Calculated properties

the study of a defect (r2SCAN, against HSE06's band edges) gives the point defect H_i in β-barium orthotitanate a defect formation energy for a midgap Fermi level, minimized over the allowed atomic chemical potentials of 0.71 eV.

the study of a defect (r2SCAN+rVV10, against HSE06's band edges, with one trapped carrier's self-interaction removed) predicts that the point defect Na_i in FNSi (space group Pca2_1) has a defect formation energy for a midgap Fermi level, minimized over the allowed atomic chemical potentials of 1.77 eV and an E_f(Na_i) at E_F = E_VBM + E_g/2 with μ_Na at its elemental value of -0.43 eV.